With r²SCAN+rVV10, we obtain for SiCl4 adsorbed on the clean, buckled-dimer Ge(100)-p(2×2) surface (coverage 0.78 per nm², intact) (remark: at best metastable, as a reacted form is lower in r2SCAN+rVV10) a distortion energy of the surface on adsorption of 0.01 eV, an adsorbate distortion energy of 0.00 eV, an interaction energy (E_int) of the distorted fragments, adsorbate and surface of -0.45 eV, an E_c^nl contribution to E_ads of -0.32 eV, a change in zero-point vibrational energy on adsorption of 0.01 eV and a highest harmonic ν̃ of the adsorbate of 618 cm⁻¹. With r²SCAN+rVV10, we obtain for WOCl4 adsorbed on Si(100)-(2×1) with one OH and one H per dimer, all OH on the same side of the row (coverage 0.85 per nm², intact) (remark: the gap nearly closes, so it's sensitive to the cell and method) a distortion energy of the surface on adsorption of 0.23 eV, an adsorbate distortion energy of 0.23 eV, an interaction energy (E_int) of the distorted fragments, adsorbate and surface of -1.69 eV, an E_c^nl contribution to E_ads of -0.46 eV, a change in zero-point vibrational energy on adsorption of 0.02 eV and a highest harmonic ν̃ of the adsorbate of 1045 cm⁻¹. Calculations on the PCl3 adsorption complex on OH-covered amorphous Al2O3, with 7.2 OH groups/nm² (coverage 0.90 per nm², intact) with r²SCAN+rVV10 (remark: one small patch, and a learned potential made the glass; the surface is metastable, as it has a lower form; at best metastable, as a reacted form is lower in r2SCAN+rVV10) yield a distortion energy of the surface on adsorption of 0.05 eV, an adsorbate distortion energy of 0.08 eV, an interaction energy (E_int) of the distorted fragments, adsorbate and surface of -0.87 eV, an E_c^nl contribution to E_ads of -0.35 eV, a change in zero-point vibrational energy on adsorption of 0.02 eV and a highest harmonic ν̃ of the adsorbate of 501 cm⁻¹. Calculations on MoOCl4 on unpassivated TiN(100) (coverage 0.86 per nm², intact) with r²SCAN+rVV10 (remark: partly dissociated, with a bond stretched by over 18%) yield a distortion energy of the surface on adsorption of 1.90 eV, an adsorbate distortion energy of 3.99 eV, an interaction energy (E_int) of the distorted fragments, adsorbate and surface of -12.00 eV, an E_c^nl contribution to E_ads of -0.68 eV, a change in zero-point vibrational energy on adsorption of 0.02 eV and a highest harmonic ν̃ of the adsorbate of 724 cm⁻¹.